Computed values

GeSi6C7 in I-4m2 by PBEsol (remark: doubtful) -> static dielectric constant 10.5